With DFT-r2SCAN, we obtain for CdSbP [I2_12_12_1] a ρ_calc of 5.52 g/cm³, a formation energy with respect to competing phases of 57 meV/atom and an atomisation energy per atom of 2.41 eV/atom.
Calculations on KLi2Cu3As2 [R-3m] with DFT-r2SCAN yield a ρ_calc of 4.12 g/cm³, a formation energy with respect to competing phases of 38 meV/atom and an atomisation energy per atom of 3.10 eV/atom.
Calculations on W2CoB2 [Immm] with DFT-PBEsol yield a ρ_calc of 14.76 g/cm³, a formation energy with respect to competing phases of -18 meV/atom and a DOS at the Fermi level of 0.47 per eV per atom.
With DFT-r2SCAN, we obtain for AgZn2Al [R-3m] a ρ_calc of 7.12 g/cm³, a formation energy with respect to competing phases of 38 meV/atom, an atomisation energy per atom of 2.35 eV/atom and a DOS at the Fermi level of 0.26 per eV per atom.
With DFT-r2SCAN, we obtain for Ti10Ga3Sb3 [P-62m] a ρ_calc of 6.23 g/cm³, a formation energy with respect to competing phases of 48 meV/atom, an atomisation energy per atom of 4.48 eV/atom and a DOS at the Fermi level of 0.61 per eV per atom.
Calculations on Ti3C2N [Immm] with DFT-r2SCAN yield a ρ_calc of 5.08 g/cm³, a formation energy with respect to competing phases of -5 meV/atom, an atomisation energy per atom of 7.02 eV/atom and a DOS at the Fermi level of 0.25 per eV per atom.
With DFT-r2SCAN, we obtain for ZrNiZn4 [Cmcm] a ρ_calc of 7.59 g/cm³, a formation energy with respect to competing phases of 60 meV/atom, an atomisation energy per atom of 2.95 eV/atom and a DOS at the Fermi level of 0.45 per eV per atom.
Calculations on Ti2V2Co [I4/mmm] with DFT-r2SCAN yield a ρ_calc of 6.12 g/cm³, a formation energy with respect to competing phases of 18 meV/atom, an atomisation energy per atom of 4.84 eV/atom and a DOS at the Fermi level of 1.08 per eV per atom.
Calculations on MnFe2Ga3 [P4/mmm] with DFT-r2SCAN yield a ρ_calc of 7.85 g/cm³, a formation energy with respect to competing phases of 31 meV/atom, an atomisation energy per atom of 3.64 eV/atom and a DOS at the Fermi level of 0.41 per eV per atom.
With r2SCAN+rVV10, we obtain for AgAl3As2Te2 [P-4m2] a ρ_calc of 4.69 g/cm³, a formation energy with respect to competing phases of 32 meV/atom and an atomisation energy per atom of 3.66 eV/atom.
Calculations on PdSbO4 [I4_1md] with r2SCAN+rVV10 yield a ρ_calc of 7.03 g/cm³, a formation energy with respect to competing phases of -3 meV/atom, an atomisation energy per atom of 4.19 eV/atom and a DOS at the Fermi level of 0.12 per eV per atom.
Calculations on Ni2V4O9 [Cc] with r2SCAN+U+rVV10 yield a ρ_calc of 5.24 g/cm³ and a formation energy with respect to competing phases of 19 meV/atom.